TaCo2 [I4/mmm] by r2SCAN -> density 12.42 g/cm³, cohesive energy 5.92 eV/atom, states at Fermi level 0.588 per eV per atom; vs experiment: TaCo2 (α, MgZn2 type, P63/mmc): density 12.73 g/cm³ (X-ray density, X-ray diffraction)
cubic HgCs2GeF6 [Fm-3m] by r2SCAN -> density 5.06 g/cm³, energy above competing phases 74 meV/atom, cohesive energy 3.74 eV/atom
orthorhombic CuSr2F6 [Cmce] by r2SCAN -> density 4.37 g/cm³, energy above competing phases 2 meV/atom, cohesive energy 4.87 eV/atom; vs experiment: CuSr2F6 (P-4b2): density 4.36 g/cm³ (X-ray density, X-ray powder diffraction)
LaReO2N [Pnma] by r2SCAN -> density 9.79 g/cm³, energy above competing phases 224 meV/atom, cohesive energy 6.34 eV/atom
monoclinic Nb2Hf2Mg3S8 [Cm] by r2SCAN -> density 5.47 g/cm³, energy above competing phases 40 meV/atom, cohesive energy 5.16 eV/atom
tetragonal PtPdCuS3 [P-4m2] by r2SCAN -> density 6.99 g/cm³, energy above competing phases 14 meV/atom, cohesive energy 4.18 eV/atom, states at Fermi level 0.29 per eV per atom
tetragonal Fe3Sr5O10 [P4/mmm] by r2SCAN -> density 5.23 g/cm³, energy above competing phases 13 meV/atom, cohesive energy 5.36 eV/atom, states at Fermi level 0.06 per eV per atom
cubic Ba2NaKF6 [Fm-3m] by r2SCAN -> density 4.38 g/cm³, energy above competing phases 307 meV/atom, cohesive energy 4.51 eV/atom